Calculations on tetragonal CaZn₃Ge [P4mm] with DFT-PBEsol yield a basal-plane ρλ of 14.92 10⁻¹⁶ Ω m², a product of resistivity and electron mean free path along the c direction of 18.26 10⁻¹⁶ Ω m², a VRH Poisson's ratio of 0.211, a longitudinal acoustic velocity (polycrystalline average) of 4.832 km/s, a S-wave velocity of the polycrystalline material of 2.925 km/s and a θ_D^el of 366.2 K. Calculations on trigonal TlSbTeO₆ [P312] ((0001)-plane biaxial strain: -1%) with DFT (r2SCAN) yield a strain energy per atom of 2.581 meV per atom and a direction-averaged in-plane stress σ_ip (positive for tension) of -2.491 GPa. Calculations on trigonal VMn₃Sn₂C₂ [P3m1] with DFT (LDA) (remark: doubtful: it includes the strain energy of another functional's geometry) yield a formation enthalpy of -0.01 eV/atom. Calculations on YRh2NiB [P4/mmm] with DFT-PBEsol yield a volume of 13.6 Å³/atom. With r2SCAN+D3(BJ), we obtain for trigonal WTiS₂Se₂ [P3m1] a lowest zone-centre optic mode frequency (negative when imaginary) of 24.94 cm^-1. Calculations on rhombohedral In₃Al₂Sb₂As₃ [R3m] (-1% [11̄00] uniaxial strain) with DFT-PBEsol yield a calculated E_g of 0.00 eV. With DFT (r2SCAN), we obtain for Hg3S2Se [P-4m2] a lowest zone-centre optic mode frequency (negative when imaginary) of 10.78 cm^-1. Calculations on tetragonal Cs₂KMoBrF₅ [I4mm] with DFT-PBEsol (remark: without LO-TO splitting) yield a maximum zone-center phonon frequency (no LO-TO splitting) of 477 cm^-1. With DFT (LDA), we obtain for MgCd4Se2Te3 [R3m] (at 2 GPa) a calculated minimum direct band gap of 0.314 eV. With OFR2, we obtain for rhombohedral Na₇TaO₆ [R3] a formation enthalpy of -1.81 eV/atom. Calculations on monoclinic Ti₂TaC₂ [C2/c] with DFT-PBEsol yield a formation enthalpy of -0.78 eV/atom. Calculations on tetragonal BaAg₂InSn [I4̄m2] with hybrid DFT (HSE06) yield a calculated E_g of 0.00 eV. Calculations on Hf2WN [Immm] with DFT (r2SCAN) yield a volumetric mass density of 14.37 g cm⁻³, an average nearest-neighbor distance of 2.127 angstrom, a lattice parameter a of 3.277 angstrom, a b lattice parameter of 3.982 angstrom, a unit-cell parameter c of 9.824 angstrom and an average nearest-neighbor distance at the 2-coordinate W site of 1.991 angstrom. Calculations on orthorhombic La₂PtZn [Amm2] with rMS-RPBEl yield a volume of 26.3 Å³/atom. Calculations on n = 2 Ruddlesden–Popper Sr₃Ti₂O₇ with DFT (r2SCAN) yield a formation enthalpy of -3.44 eV/atom. Calculations on tetragonal SrSnN [P4/nmm] with hybrid DFT (HSE06) (remark: without LO-TO splitting) yield a maximum zone-center phonon frequency (no LO-TO splitting) of 657 cm^-1. With DFT-PBEsol, we obtain for orthorhombic Cu₂SiS₃ [Cmc2₁] a lattice parameter a of 10.82 angstrom, a b lattice parameter of 6.296 angstrom, a unit-cell parameter c of 6.007 angstrom, a volumetric mass density of 4.078 g cm⁻³ and an average nearest-neighbor distance of 2.169 angstrom. Experiment gives it a = 3.684, c = 6.004 Å (high-temperature form, 298 K, on the paper's own axes) and a density of 3.81 g/cm³ (high-temperature form). With bond-order (force field), we obtain for ZnTe (strained +2.25% in shear between [110] and [001]) a strain energy per atom of 1.141 meV per atom and a τ of 0.592 GPa. With DFT-PBEsol, we obtain for rhombohedral MgHgS₂ [R3̄m] ((0001)-plane biaxial strain: +0.5%) (remark: without LO-TO splitting) a maximum zone-center phonon frequency (no LO-TO splitting) of 381 cm^-1. With DFT-PBEsol, we obtain for cubic SrLaAuIn [F4̄3m] a formation enthalpy of -0.54 eV/atom. With rVV10, we obtain for monoclinic PtS₂O₈ [C2/m] a B_0 of 22 GPa. With hybrid DFT (HSE06), we obtain for rhombohedral Ga₂Al₃P₂Bi₃ [R3m] a volume of 26.9 Å³/atom. With PET-MAD-S 1.6 (machine-learned potential), we obtain for tetragonal Ba₂LaAu [P4/mmm] a B_0 of 21 GPa. Calculations on triclinic TaVO₅ [P1̄] with DFT-PBEsol yield a calculated E_g of 1.71 eV.